DFT results

compound, case, method, remark, substitutional-solute segregation energy to the WSi₂ fracture surface from bulk WSi₂ (negative for favorable segregation) [eV]
Ru substituting for Si at the tetragonal WSi₂(110)/Ti-terminated TiN(111) coincidence interface, "one solute atom per 0.71 nm², matched at 4:9 surface cells, rotated by 0.2°, TiN strained by 1.2% and 0.4%", DFT-r2SCAN, "not checked against measurements; an idealized interface, with no sites tried inside the TiN; the conductor would break within itself first", -3.55